DFT results

DFT-r2SCAN run on In₂Ag₂GeS₆ in Cc finished: Ag 4d orbital occupancy per atom = 9.9, occupied Ag 4d band center relative to the valence band maximum = -2.57 eV, In 5s orbital occupancy per atom = 1.0, occupied In 5s band center relative to the valence band maximum = -6.31 eV, In 5p orbital occupancy per atom = 1.5, Ge 4s orbital occupancy per atom = 1.2